crystal; symmetry; case; method; remark; result
cobalt nickel oxide (Co3Ni2O8); C2/m, #12; neutral Ni vacancy defect (Vac_Ni), 26-atom supercell; PBEsol; doubtful; "spin polarization around the Fermi energy -17.15 %; total magnetization of the cell 7.318 Bohr magnetons"
Mg-Mo-Pd compound MgMoPd6; P4/mmm, #123; Pd-site Cu (Cu_Pd) (next to 4 Mo and 8 Pd), 1-in-24 replacement; r²SCAN; -; spin polarization around the Fermi energy 31.68 %
Pt-Ni-Al compound Pt4Ni3Al2; C2/m, #12; Pt-site Co (Co_Pt) (next to 4 Al, 4 Ni and 4 Pt), 1-in-16 replacement; r²SCAN; -; "spin polarization around the Fermi energy -39.92 %; total magnetization of the cell 9.033 Bohr magnetons; max. atomic spin moment m_s 1.798 Bohr magnetons"
Mn-Ga compound Mn2Ga5; P4/mbm, #127; (100)-oriented surface, 4.3 Å slab; HISS; doubtful; spin polarization around the Fermi energy -3.35 %
magnesium cerium silicide (MgCe2Si2); P4/mbm, #127; -; r²SCAN; doubtful: the average over energy may be far from the value at the Fermi level itself, and can even change the other way; spin polarization around the Fermi energy 71.90 %
Y-Mn-Sn compound Y6MnSn2; P-62m, #189; (10-10)-oriented surface, 20.9 Å slab; r²SCAN; doubtful; spin polarization around the Fermi energy -61.29 %
Fe-Co compound Fe7Co; I4/mmm, #139; (100)-oriented surface, 9.9 Å slab; PBEsol; doubtful; spin polarization around the Fermi energy 7.28 %
calcium ruthenium iron silicide (CaRuFeSi2); I-4m2, #119; neutral Si vacancy defect (Vac_Si), 25-atom supercell; PBEsol; -; "spin polarization around the Fermi energy -16.53 %; total magnetization of the cell 2.914 Bohr magnetons; max. atomic spin moment m_s 1.669 Bohr magnetons"
Pt-Ni-Cu compound PtNiCu2; I4/mmm, #139; neutral Cu vacancy defect (Vac_Cu), 32-atom supercell; HSE06; -; "spin polarization around the Fermi energy -12.78 %; max. atomic spin moment m_s 0.980 Bohr magnetons"
Nb-Co compound NbCo2; Fd-3m, #227; Nb-site Fe (Fe_Nb), 1-in-8 replacement; HISS; -; "spin polarization around the Fermi energy 23.46 %; max. atomic spin moment m_s 2.991 Bohr magnetons"
Mn-Fe-Ni compound MnFe2Ni; P4mm, #99; Ni-site Al (Al_Ni), 1-in-9 replacement; r²SCAN; doubtful; "spin polarization around the Fermi energy -14.50 %; total magnetization of the cell 79.01 Bohr magnetons; max. atomic spin moment m_s 3.050 Bohr magnetons"
Co-Pt-Ni compound Co2Pt2Ni3; R-3m, #166; (11-20)-oriented surface, 3.9 Å slab; PBEsol; doubtful; spin polarization around the Fermi energy -70.58 %
Co-Au-Ag-Sn compound CoAuAgSn2; P3m1, #156; (11-20)-oriented surface, 4.3 Å slab; LDA; doubtful; spin polarization around the Fermi energy -18.28 %
vanadium telluride (VTe4); P4/nbm, #125; nanosheet, 1-layer; LDA; doubtful; spin polarization around the Fermi energy 17.92 %
iron aluminum silicide (Fe4Al3Si); P4/mmm, #123; (110)-oriented surface, 4.0 Å slab; r²SCAN; doubtful; spin polarization around the Fermi energy -51.80 %
Co-Pd compound Co3Pd; P6_3/mmc, #194; (0001)-oriented surface, 8.2 Å slab; r²SCAN; doubtful; spin polarization around the Fermi energy -61.99 %
vanadium monoxide; -; thin (11-20)-oriented layer, thickness ≈ 9 Å; rMS-RPBEl; doubtful; "spin polarization around the Fermi energy 1.51 %; max. atomic spin moment m_s 1.962 Bohr magnetons"
copper sulphate; P-42c, #112; (101)-oriented surface, 11.8 Å slab; PBEsol; doubtful; spin polarization around the Fermi energy 3.63 %
praseodymium bismuth oxide (Pr2BiO2); I4/mmm, #139; (101)-oriented surface, 3.8 Å slab; PBEsol; doubtful; spin polarization around the Fermi energy 96.10 %
ruthenium iron silicide (RuFeSi); Cmcm, #63; (100)-oriented surface, 3.8 Å slab; HSE06; -; "spin polarization around the Fermi energy -33.23 %; max. atomic spin moment m_s 3.271 Bohr magnetons"
Mg-Fe-Sn compound MgFe4Sn6; I-42m, #121; (100)-oriented surface, 9.8 Å slab; HISS; doubtful; spin polarization around the Fermi energy 16.10 %
AuCr4GaS8; F-43m; Cd substituting for Au, 1 in 4; PBEsol; "not the ground state; doubtful"; spin polarization around the Fermi energy -17.04 %
strontium palladium manganese germanide (SrPdMnGe2); I-4m2, #119; neutral Mn-on-Pd antisite defect (Mn_Pd), 25-atom supercell; MS2; doubtful: the run may have ended in a false, metastable or unconverged electronic or spin state; "spin polarization around the Fermi energy 14.60 %; total magnetization of the cell 22.05 Bohr magnetons"
vanadium telluride (VTe5); Cmcm, #63; -; HSE06+D3(BJ); doubtful; spin polarization around the Fermi energy 54.62 %
nickel germanide (Ni8Ge); I4/mmm, #139; neutral Ni vacancy defect (Vac_Ni) (next to 2 Ge and 10 Ni), 27-atom supercell; PBEsol; doubtful: the average over energy may be far from the value at the Fermi level itself, and can even change the other way; spin polarization around the Fermi energy -29.13 %
yttrium manganese silicide (YMn2Si2); I4/mmm, #139; (100)-oriented surface, 3.8 Å slab; TM; doubtful; spin polarization around the Fermi energy -27.94 %
barium hafnium vanadium oxide (Ba3Hf2VO9); P-3m1, #164; -; SOGGA; -; "spin polarization around the Fermi energy 95.27 %; max. atomic spin moment m_s 0.916 Bohr magnetons"
Fe-Pt-Pd-Ni compound Fe2PtPdNi2; P4/mmm, #123; (110)-oriented surface, 11.1 Å slab; PBEsol; doubtful; spin polarization around the Fermi energy -64.81 %
Hf-Cr-Al compound HfCrAl4; Pmma, #51; (001)-oriented surface, 6.6 Å slab; HSE06; doubtful; spin polarization around the Fermi energy -10.57 %
Y-Pt-Ag compound Y2PtAg; P4/mmm, #123; Pt-site Fe (Fe_Pt), 1-in-8 replacement; r²SCAN; -; spin polarization around the Fermi energy -9.94 %
scandium copper oxide (ScCu2O4); C2/c, #15; -; GAM; -; "spin polarization around the Fermi energy 27.39 %; max. atomic spin moment m_s 0.196 Bohr magnetons"
titanium bismuth selenide (TiBiSe2); P-6m2, #187; (11-20)-oriented surface, 3.5 Å slab; PBEsol; doubtful; spin polarization around the Fermi energy 4.42 %